Compound & Symmetry & Case & Theory & Remark & Result \\
\hline
interstitial B at the coincidence interface of Al-terminated θ-CuAl2(001) with TiN(001) & - & 1 solute per 0.72 nm², 1:4 surface unit cell match, twist angle 0°, TiN strain 0.3% and 0.3% & RPBE & the same calculation in r2SCAN missed its lab check; an idealized interface, with no sites tried inside the TiN & Rice-Wang change in the work of separation per solute atom (negative if embrittling) (solute on the CuAl2 fracture surface) 0.22 eV \\
low-density amorphous structure of InGaZnO4 at 5.24 grams per cubic centimetre & - & In atom (neighbours O at 2.02, 2.06, 2.06 and 2.09 Å; nearest metal Ga at 3.29 Å; 2.39 Å from the defect) at an O vacancy (charge +2; the missing O was bonded to 1 In, 1 Ga and 1 Zn; nearest metals Ga at 2.1 Å, In at 2.4 Å, Zn at 2.4 Å, Zn at 2.8 Å and In at 3.2 Å) & r2SCAN & not checked against measurements; a learned potential made the glass; without the cell's charged background, about 0.2 eV higher per unit of positive charge; with the core hole its sign may differ & initial-state In 1s binding-energy shift (relative to its element's mean in the defect-free film) 0.32 eV; initial-state In 1s binding-energy shift (relative to the same atom without the defect) 0.83 eV \\
Hf0.5Zr0.5O2:(Lu,Ta) in the polar Pca2₁ phase, on 3.12% and 3.12% of cation sites respectively & - & zero pressure, one Hf15Zr15LuTaO64 SQS & r2SCAN & not checked against measurements & lattice constant a 5.268 Å; lattice constant b 5.052 Å; lattice constant c 5.081 Å \\
(CH3)3CNH2 + O → CH3C(CH2)(CH3)NH2 + OH reaction with all species adsorbed on Mo(110) & - & - & r2SCAN+rVV10//rev-vdW-DF2 & the same calculation in rev-vdW-DF2 missed its lab check & activation barrier from the separately adsorbed reactants 1.45 eV \\
reaction O2* → 2 O* on Al-terminated RuAl(100) precovered with 16.7 O per nm² & - & surface cell area 1.07 nm² & RPBE//rev-vdW-DF2 & not checked against measurements; the surface itself rearranges; the layer rearranges into a lower form than its reference; it may split as it lands; the layer has a lower arrangement that the search missed & reaction energy (each species adsorbed separately) -8.50 eV \\
a-SiO2 slab with 4.1 surface OH per nm² & - & reaction BuPO3H2 → O2P(OH)Bu* + H* (by O-H scission, opening one of the surface's Si-O bonds; BuPO3H2 = butylphosphonic acid), 1.45 nm² supercell & HSE06-D3(BJ)//r2SCAN+rVV10 & r2SCAN+rVV10 missed its lab check on barriers; an unconfirmed saddle; one patch of a glass that a learned potential made; the slab has a lower form & activation barrier (from the adsorbed state) 0.46 eV; transition-state energy (relative to the separated reactants) -1.24 eV \\
clean TiN(100) & - & C atom (bonded to 3 H and N; one of 2 alike) of intact adsorbed 1,3-dimethylimidazol-2-ylidene, adsorption density 0.86 nm⁻² & r2SCAN ΔSCF on r2SCAN+rVV10 geometries & not checked against measurements; the hole is probably overscreened in this small cell & core-level C 1s binding-energy shift (relative to C bonded to 3 H and N in gaseous IMe, after adding the adsorbate-free surface's work function) -1.36 eV; final-state (screening) part of the C 1s shift (relative to C bonded to 3 H and N in gaseous IMe, after adding the adsorbate-free surface's work function) -2.42 eV \\
alpha-Al2O3 & R-3c, #167 & interstitial cobalt atom, M_tot = 3 μ_B at q = +2, M_tot = 2 μ_B at q = +1 & r2SCAN & - & mass-weighted displacement ΔQ between the charge states (+2/+1) 1.06 amu^½ Å; largest displacement of an atom between the charge states (+2/+1) 0.08 Å \\
gas-phase dissociative electron attachment e⁻ + YCl2(OEt) → YCl(OEt)⁻ + Cl & - & - & CCSD(T)//ωB97X-D3(BJ) & not checked against measurements & thermochemical threshold energy at 0 K 4.03 eV \\
otherwise H-covered 4H-SiC(000-1) with bilayer steps & - & reaction SiH3Cl(g) → SiH3* + Cl* (dissociative adsorption) at two neighbouring atoms of a step's edge (bare Si and bare Si), 2.62 nm² cell & rev-vdW-DF2//r2SCAN+rVV10 & not checked against measurements; a structure isn't fully relaxed; its electronic state is in doubt & reaction energy (from the separated reactants to the product) -3.10 eV \\
sigma-5 (210)[001] symmetric tilt grain boundary in fcc Ir with Mo impurity & - & solute coverage of one atom per 0.83 nm² & PBEsol & the same calculation in r2SCAN missed its lab check & segregation energy from a substitutional site in bulk Ir (negative if bound) (most stable site) -0.09 eV \\
pristine Cu(111) & - & C atom (bonded to 3 H and Si; one of 3 alike) of intact adsorbed SiMe3Cl, adsorption density 1.14 nm⁻² & RPBE ΔSCF on r2SCAN+rVV10 geometries & not checked against measurements; the hole is probably overscreened in this small cell & core-level C 1s binding-energy shift (relative to C bonded to 3 H and Si in gaseous SiMe3Cl, after adding the adsorbate-free surface's work function) -1.05 eV \\
Cl on O's site in amorphous In-Ga-Zn oxide (In:Ga:Zn = 3:1:1) & - & mean over sites, Fermi level at the conduction band minimum, against ½Cl2 and ½O2 & r2SCAN & a learned potential made the glass; not checked against measurements; some sites trap no further electrons & formation energy (charge +1) 1.22 eV \\
beta-Si3N4 & - & interstitial sulfur atom, in the most stable geometry along its diffusion pathway & r2SCAN & a rival form or path lies close; not checked against measurements & lowest principal value of the elastic dipole (positive if it expands the crystal) (charge -2, Fermi level at the valence band top) 3.6 eV; middle principal value of the elastic dipole (positive if it expands the crystal) (charge -2, Fermi level at the valence band top) 3.6 eV; highest principal value of the elastic dipole (positive if it expands the crystal) (charge -2, Fermi level at the valence band top) 9.2 eV \\
Si(001) with a nitrided SiO2 layer & - & Si dangling bond (backed by three Si, a centre of the Pb family) near the interface, 1.0 Å deep in Si, measured from interface 1 & HSE06 & one site in one model; this method missed its lab check & isotropic Si-29 hyperfine coupling of the atom with the most spin (charge state 0) -126.1 MHz \\
carbon substituted for silicon at the (131) twin boundary in C54-structured TiSi2 & - & one solute atom per 0.73 nm², Miller indices for the setting with short a, intermediate b and long c & PBEsol & not checked against measurements; the solute relaxes over 1 Å off that site & segregation energy from a substitutional site in bulk TiSi2 (negative if bound) (most stable site) -1.38 eV \\
gaseous RhCp(CO)(PMe3)⁻ & - & doublet, anion of: carbonyl(cyclopentadienyl)(trimethylphosphine)rhodium & ωB97X-D3(BJ) & the ion is at best metastable & Hirshfeld spin population on the carbonyl ligand 0.20; Hirshfeld spin population on the trimethylphosphine ligand 0.10 \\
hafnon (HfSiO4) & - & substitutional germanium impurity at the hafnium site, -1 charge state, S = 1/2, near-C2v symmetry & DD-PBE0 on HSE06 geometries & this charge is never the stable one & net spin on all the Ge atoms 0.46 electrons; net spin on all the Hf atoms 0.00 electrons; net spin on all the O atoms 0.51 electrons; net spin on all the Si atoms 0.03 electrons \\
Co(CH3N(CH2)CH2CH2N(CH3)CH3)(ads) on CoSi(100) terminated by a mixed Co/Si layer & - & - & rev-vdW-DF2 & this method missed its lab check & formation energy (against Co(s), CH4(g), NH3(g) and H2(g)) 4.57 eV \\
the aqueous cleavage of the As-O bond of As(OH)2-OAs(OH)2 (a cluster model of the native oxide of a III-V compound of As) by H3PO4 & - & 3 further explicit waters, etchant at 1 mol/L, direct path with no adduct & PBE0-D3(BJ)/SMD//B3LYP-D4 & this method missed its lab check & Gibbs energy of the reactant complex relative to the separated reactants (25 °C) 23.1 kJ/mol; Gibbs energy of the transition state relative to the separated reactants (As-O forms and As-O breaks, 25 °C) 59.8 kJ/mol; Gibbs energy of the product complex relative to the separated reactants (25 °C) 10.0 kJ/mol \\
cyclo[C(CH)CCCCHCH] adsorbed on Ru(10-15) & - & - & RPBE//rev-vdW-DF2 & the same calculation in rev-vdW-DF2 missed its lab check & formation energy (against CH4(g) and H2(g)) 9.78 eV \\
acid ionization [NbOCl2(OH)(H2O)2](aq) ⇌ H⁺(aq) + [NbOCl2(OH)2(H2O)]⁻(aq) & - & - & ωB97M-V/SMD//B3LYP-D4 with 12 explicit outer waters plus a DLPNO-CCSD(T) correction found without them & the same calculation in ωB97M-V/SMD missed its lab check; the method's mean absolute error on like measurements is 1.9 log units & pKa at 25 °C 3.8 \\
In-Ga-Zn oxide (amorphous, 1:2:1 metal atomic ratio) & - & O atom (bonded to 2 Ga and 1 Zn; 2.24 Å from the defect) at interstitial H (charge +1; as a hydroxyl; nearest metals Ga at 2.4 Å, Ga at 2.4 Å, Zn at 2.4 Å, Ga at 2.7 Å and Zn at 2.8 Å) & LAK on r2SCAN geometries & such values missed their lab check; a learned potential made the glass & quadrupole coupling C_Q of ¹⁷O 4.61 MHz \\
dissociative electron attachment to gas-phase NbO2Br yielding NbOBr⁻ + O & - & - & PBE0-D3(BJ)//ωB97X-D3(BJ) & not checked against measurements & thermochemical threshold energy at 0 K 4.77 eV \\
Pca2_1 Hf0.5Zr0.5O2 (101) slab in vacuum (8 cation layers) & - & polar axis c, Hf and Zr in alternate planes, at -3% biaxial strain, with 1 × (OH⁻ added on the positive face and H⁺ added on the negative face) per 35 Å² cell & r2SCAN on r2SCAN+rVV10 geometries & not checked against measurements; rough, as the bare film leaves this phase & energy change from the bare film (per pair of charges put on the faces, taking up H2O, negative if favorable) -2.772 eV \\
the gas-phase ion-pair formation e⁻ + HfCp(NH2) → Hf(NH2)⁺ + Cp⁻ + e⁻ & - & - & CCSD(T)//ωB97X-D3(BJ) & not checked against measurements & thermochemical threshold energy at 0 K 8.80 eV \\
HfO2/SiO2 bilayer on (001)-oriented Si0.75Ge0.25 epitaxially strained to the Si lattice & - & Si atom (bonded to 3 O at 1.62 to 1.67 Å and 1 Si at 2.52 Å; 1.4 Å from the defect's centre; 2.4 Å into the amorphous SiO2 from the Si0.75Ge0.25/SiO2 interface at the channel's upper face) at an O vacancy (charge 0; 2.2 Å into the amorphous SiO2 from the Si0.75Ge0.25/SiO2 interface at the channel's upper face) in a stack & HSE06 ΔSCF & atoms' shifts narrowly missed their lab check; one small model of the interface; the alloy is an ordered stand-in; the frozen core made Si's shifts 12% too large in test molecules; includes this model's interface dipole & core-level Si 2p binding-energy shift (relative to the mean line inside the Si0.75Ge0.25 without the defect) 3.18 eV \\
LaHg3 & P63/mmc & r2SCAN structure & r2SCAN & - & product ρλ of resistivity and mean free path (constant mean free path, along a) 15.3 ×10⁻¹⁶ Ω m²; product ρλ of resistivity and mean free path (constant mean free path, along c) 15.5 ×10⁻¹⁶ Ω m²; product ρλ of resistivity and mean free path (constant mean free path, from the conductivity's mean over directions) 15.4 ×10⁻¹⁶ Ω m² \\
NiAl(110) surface carrying 1.1 adsorbed hydrogen atoms per nm², with no adsorbates beforehand & - & reaction H(g) → H(surface), 0.92 nm² surface cell & r2SCAN+rVV10 & this method missed its lab check & mean reaction energy (from zero up to this coverage) -2.77 eV \\
clean Ge(100)-p(2×2) with buckled dimers vs. amorphous SiO2 with 4.1 OH/nm² & - & initial uptake of GeH4 with no inhibitor, under 10 Pa of precursor & transition-state theory on optB88-vdW//r2SCAN+rVV10 (no better than guessing on published processes) & r2SCAN+rVV10 missed its lab check on sticking probabilities; first steps on ideal surfaces, not a film's selectivity; one patch of a glass that a learned potential made; the limits are for a further step that takes 1 s or no time; the reference surface relaxed to a lower form; the slab has a lower form; this approach missed its lab check on selectivity; uptake on bare Ge may be too low & lower limit of log10 of the uptake rate on bare Ge over that on SiO2 (400 °C) 5.7; lower limit of log10 of the uptake rate on bare Ge over that on SiO2 (500 °C) 3.4; lower limit of log10 of the uptake rate on bare Ge over that on SiO2 (600 °C) 1.7; upper limit of log10 of the uptake rate on bare Ge over that on SiO2 (400 °C) 7.7; upper limit of log10 of the uptake rate on bare Ge over that on SiO2 (500 °C) 6.8; upper limit of log10 of the uptake rate on bare Ge over that on SiO2 (600 °C) 6.1 \\
amorphous In-Ga-Zn oxide (In:Ga:Zn = 4:2:3) & - & Zn atom (neighbours O at 1.93, 2.03, 2.31 and 2.31 Å; H at 1.61 Å; nearest metal In at 3.16 Å; 1.61 Å from the defect) at an O vacancy holding one H (charge -1; as H on metal; the missing O was bonded to 3 In and 1 Zn; nearest metals In at 1.9 Å, In at 2.2 Å, In at 2.2 Å, In at 2.4 Å and Zn at 2.9 Å) & HSE06 on r2SCAN geometries & such values missed their lab check; a learned potential made the glass; it may ionize in a larger cell; metals trap two of the electrons, and in HSE06 such forms are almost never as stable as charge +1 & quadrupole coupling C_Q of ⁶⁷Zn 26.4 MHz; field-gradient asymmetry η 0.23 \\
the 180° domain wall on (11-20) in wurtzite CuBr & - & the armchair inversion boundary, at -3% biaxial strain across the polar axis & PBEsol & not checked against measurements & change in polarization across the wall 68.8 μC/cm² \\